Simulation summary

DFT-PBEsol predicts that Si diffusion along the symmetrical [1-10] tilt boundary (Σ = 3, (111) boundary plane) in face-centred cubic Rh (remark: the same calculation in r2SCAN missed its lab check) has a segregation energy from the Rh lattice interior, most stable bulk site as reference (negative = stable segregation) of -0.07 eV.